1. CdZn3Se2Te2 (Cm), +2.4% biaxial strain in the (001) plane: TM calculated bandgap 0.7 eV